Computed values

| Compound | System | Functional | Remark | ¹⁷O quadrupole coupling constant (C_Q) [MHz] |
|---|---|---|---|---|
| low-density amorphous InGaZnO4 (5.24 g/cm³) | O atom (bonded to 2 In and 2 Zn; 3.34 Å from the defect) at interstitial H (charge -1; as a hydroxyl; nearest metals Ga at 2.4 Å, Zn at 2.8 Å, In at 2.9 Å, Ga at 3.0 Å and Ga at 3.2 Å) | HSE06 on r2SCAN geometries | such values missed their lab check; a learned potential made the glass; it may ionize in a larger cell; metals trap two of the electrons, and in HSE06 such forms are almost never as stable as charge +1; includes a lasting rearrangement of the glass | 2.67 |